Computed values

1. BaTeSe<sub>2</sub> (P4mm, #99): r²SCAN heat of formation -1.22 eV per atom
2. Ga<sub>4</sub>BNP<sub>4</sub> (Cm, #8): BLYP (remark: doubtful: it includes the strain energy of another functional's geometry) heat of formation -0.22 eV per atom
3. ordered Cs<sub>0.25</sub>K<sub>0.25</sub>Rb<sub>0.5</sub>NaTe (I4mm, #107): r2SCAN+D4 average electron effective mass 0.25 m_e
4. HfPbGe<sub>2</sub>O<sub>8</sub> (C2/m, #12): AM05 volume per atom 11.4 Å^3/atom
5. ordered NbTe<sub>1.25</sub>S<sub>0.75</sub> (Cm, #8): rSCAN D(E) averaged from about 0.4 eV below to about 0.4 eV above E<sub>F</sub> 0.533 states/eV per atom
6. CsNa2Sb (R3m): r²SCAN calculated lowest direct bandgap 0.574 eV
7. K<sub>2</sub>PtS<sub>2</sub> (Cmc2<sub>1</sub>, #36): rev-vdW-DF2 calculated band-gap energy 1.18 eV
8. SrMg<sub>2</sub>TeO<sub>6</sub> (R-3, #148), under 7.5 GPa: optB88-vdW calculated band-gap energy 3.50 eV
9. Sr2Ag2PSb (Amm2): GGA-PBEsol D(E) averaged from about 0.4 eV below to about 0.4 eV above E<sub>F</sub> 0.169 states/eV per atom
10. PdCd2 (I4/mcm): DFT-LDA D(E) averaged from about 0.4 eV below to about 0.4 eV above E<sub>F</sub> 0.304 states/eV per atom
11. Hf5SnSe12 (F222): GGA-PBEsol mean separation ⟨d⟩ between hafnium and its 4 closest neighbors 2.649 Å
12. GeTiO4 (Pmmm): PET-MAD-S 1.6 (machine-learned potential) volume per atom 9.9 Å^3/atom
13. Sr4AlGa3O10 (Fmm2): MACE-MPA-0 (machine-learned potential) heat of formation -2.60 eV per atom
14. Ti<sub>2</sub>Au<sub>2</sub>NiCuZn<sub>2</sub> (P-4m2, #115): DFT-LDA D(E) averaged from about 0.2 eV below to about 0.2 eV above E<sub>F</sub> 0.673 states/eV per atom
15. AgBO2 (Cc): HSE calculated lowest direct bandgap 2.827 eV
16. TaNbRu<sub>3</sub> (Cmcm, #63): HSEsol+SOC D(E) averaged from about 0.4 eV below to about 0.4 eV above E<sub>F</sub> 0.383 states/eV per atom, formation energy referenced to the I4/mmm phases of Ta<sub>2</sub>Ru<sub>3</sub> and Nb<sub>2</sub>Ru<sub>3</sub> -1.131 meV/atom